Simulation summary

| crystal | space group | case | theory | substitution energy [eV] |
|---|---|---|---|---|
| SrHf2N3 | C2/m | F substituting for N (4-fold site), 1 in 15 | GGA-PBEsol | -0.3 |